Computed values

## hydroxylated (101) face of α-cristobalite SiO2 with 4.9 OH nm⁻² present as single silanols, band of the symmetric Al-C stretch of CH3 bonded to Al (the lower in wavenumber of 2 such; one mode per cell) at the reacting site after the step O-SiMe3* + Al2Me6 → O-Al2Me5* + SiMe4 (earlier: SiMe3(NMe2) binds at O-H and loses NMe2 as HNMe2), computational cell 1.6 nm² in area
DFT-PBEsol results
remark: not checked against measurements; the product may have lower forms; less sure, as it couples to atoms that were held; rough, from few k-points
IR intensity per cell summed over both in-plane directions: 22 km/mol